Ni4Au2Si7 [C2/m] | GGA-PBE | magnetization M: 0.00 μB per atom
Tl3CeF6 [Fm-3m] | r²SCAN | magnetization M: 0.09 μB per atom
CoPt [P63/mmc], ferromagnetic configuration | GGA-PBEsol | magnetization M: 1.12 μB per atom; vs experiment: CoPt (tetragonal, P4/mmm): saturation moment per atom 1.18 μB (low temperature)
CoAg4 [P-1] | GGA-PBE | magnetization M: 0.00 μB per atom
Mn3Co3Sn2 [Amm2], (001) biaxial strain, ε = -3% | r²SCAN | magnetization M: 1.99 μB per atom
ordered Zr0.5Ti0.5BiBr, 2D sheet | GGA-PBEsol (remark: doubtful) | magnetization M: 0.00 μB per atom
L12 Pd3Fe | SCAN | magnetization M: 1.11 μB per atom; vs experiment: saturation moment per atom 1 μB (Cu3Au type, approximate value)
CdSn3Cu2O6 [P4mm] | LDA | magnetization M: 0.00 μB per atom
ordered VWS0.5Se3.5 [P3m1], with the lattice vectors of Nb2W2SSe7 | PBE+D3(BJ) | magnetization M: 0.15 μB per atom
BaSr2Co3O6 [C2] | HSE | magnetization M: 0.75 μB per atom
ordered Zn0.5Cd0.5Ni2O4 [F-43m], ferromagnetic configuration | GGA-PBEsol | magnetization M: 0.28 μB per atom
VNbO4 [Cmmm] | LDA | magnetization M: 0.30 μB per atom
MgMnGe2N4 [Cm] | GGA-PBEsol | magnetization M: 0.62 μB per atom
CdMnNb2O7 [Ima2] | r²SCAN | magnetization M: 0.00 μB per atom
Cu2CoNi [P2/m] | GGA-PBEsol | magnetization M: 0.51 μB per atom
Fe2NiB [Pnma] | GGA-PBE | magnetization M: 1.07 μB per atom